DFT results

compound, system, functional, remark, a [angstrom], cell parameter c [angstrom]
"AlN with dual cation substitution by Be (16.7%) and Ti (16.7%) in the layered-hexagonal (h-BN-type) phase, layers held planar", "zero pressure, one Al32Be8Ti8N48 SQS", DFT-LDA, not checked against measurements, 3.245, 4.152